First-principles data

crystal; symmetry; theory; calculated least direct gap [eV]
MgHgSi2P4; I-4; HSE06; 2.22
rooseveltite (BiAsO4); -; HSE06; 4.95